4H-silicon carbide, complex of an O-for-C substitution and a N-for-C substitution (O_C–N_C), 4H polytype, charge 0, spin 1/2, on the hexagonal site of C and the quasi-cubic site of C, about Cs symmetry, nucleus: C with 4 Si at 1.89 to 1.91 Å, 3.4 Å from the atom with the most spin
functional: r2SCAN on HSE06 geometries
remark: this charge is never the stable one; in a test radical the isotropic part was over 25% off the all-electron value
isotropic ¹³C hyperfine coupling constant: 13.1 MHz
dipolar ¹³C hyperfine coupling constant T (A∥ = a_iso + 2T): 0.34 MHz